Computed values

[DFT (PBE)] tetragonal ordered K0.5Na1.5Te (space group P-4m2, no. 115): isotropic aggregate VS = 1.679 km s⁻¹, Debye temperature derived from elastic moduli = 168.8 K